DFT results

compound  system  theory  remark  result
amorphous InGaZnO4  Ga atom (bonded to 4 O; 3.61 Å from the defect) at interstitial H (charge -1; as a hydroxyl; nearest metals Zn at 2.4 Å, Ga at 2.5 Å, Ga at 2.7 Å, Zn at 2.9 Å and Zn at 2.9 Å)  DFT-r2SCAN  such values missed their lab check; a learned potential made the glass; it may ionize in a larger cell; metals trap two of the electrons, and in HSE06 such forms are almost never as stable as charge +1  ⁷¹Ga quadrupolar coupling constant C_Q -14.9 MHz; electric-field-gradient (EFG) asymmetry η 0.81
amorphous Ga2O3 (a-Ga2O3)  Ga atom (bonded to 4 O; 3.69 Å from the defect) at interstitial H (charge +1; as a hydroxyl; nearest metals Ga at 2.4 Å, Ga at 2.5 Å, Ga at 2.5 Å, Ga at 2.7 Å and Ga at 2.8 Å)  HSE06 on r2SCAN geometries  such values missed their lab check; a learned potential made the glass; the sign means little, as η is near 1  ⁷¹Ga quadrupolar coupling constant C_Q -9.4 MHz